transition-state theory on RPBE//r2SCAN+rVV10 gives the reaction CH3* + H* → CH4(g) (recombinative desorption) at the two atoms of one dimer (Si-CH3 and Ge-H) on Si(001)-(2×1):H surface, apart from the reacting sites (2.36 nm² cell) (remark: r2SCAN+rVV10 missed its lab check on barriers; a higher saddle may lie on the way; other bonds change too; the surface rearranged as it relaxed) a log10 of the rate constant in s⁻¹ at 400 °C of -4.0, a log10 of the rate constant in s⁻¹ at 600 °C of 0.0, a log10 of the rate constant in s⁻¹ at 800 °C of 2.5 and a log10 of the rate constant in s⁻¹ at 1000 °C of 4.3.